Computed values

r²SCAN run on zirconium cobalt germanide (ZrCoGe) (Pnma) finished: volumetric mass density = 7.90 g/cm³, energy relative to competing phases = -53 meV/atom, cohesive energy = 5.45 eV/atom, DOS at EF = 0.64 per eV per atom
r²SCAN+rVV10 run on Bi2ScS4Br (C2/m) finished: bulk modulus = 39 GPa